Calculated properties

With rev-vdW-DF2, we obtain for CrFeCl4 (Cm) a mean distance from the Cl site to its first shell of neighbours of 2.434 Å.
Calculations on InVP₂Cl₂ (Pm) with PBE+D3(BJ) yield a mean distance from the Cl site to its first shell of neighbours of 2.644 Å.
Calculations on Ca₂Si₂AsP₂Cl₃ (Cm) (in the Ca₂Si₂AsP₂Br₃ lattice) with PBEsol (remark: doubtful: the result may have an error that comes from the set-up or the analysis) yield a mean distance from the Cl site to its first shell of neighbours of 2.788 Å.